| Crystal | Symmetry | Case | Functional | Result |
|---|---|---|---|---|
| NiMgAs | F-43m | - | GGA-PBEsol | density of states N(E) averaged over approximately EF ± 0.2 eV 0.526 states/eV per atom; mean Fermi velocity ⟨vF⟩ 5.795 10⁵ m/s; modulus of rigidity (Hill average) 42.10 GPa; Young's modulus E in the Hill approximation 111.1 GPa; single-crystal elastic constant C11 158.4 GPa; single-crystal elastic constant C12 74.50 GPa |
| ordered Mo0.5W0.5Pt2 | C2/m | +1.6% (100) biaxial strain, out-of-plane dimension fixed | EAM (force field) | strain-induced change in total energy 10.23 meV per atom; mean in-plane stress σ∥ (positive = tensile) 6.122 GPa |
| MgHg5S6 | C222 | - | r²SCAN | volume per atom 25.5 Å^3/atom |
| GdPd2In3 | P6/mmm | - | SevenNet-l3i5 (machine-learned potential) | modulus of rigidity (Hill average) 28.10 GPa; Young's modulus E in the Hill approximation 76.66 GPa; single-crystal elastic constant C11 121.3 GPa; single-crystal elastic constant C12 72.22 GPa; single-crystal elastic constant C13 75.30 GPa; single-crystal elastic constant C33 171.3 GPa |